Calculations on CsCl-type CoFe (transition: Curie) with PBE force theorem, mean field yield a mean-field Curie temperature from the magnetic force theorem of 2221 K.

Calculations on Cr<sub>4</sub>FeLiSe<sub>8</sub> (space group F-43m) (transition: Curie) with PBE force theorem, mean field yield a mean-field Curie temperature from the magnetic force theorem of 411 K.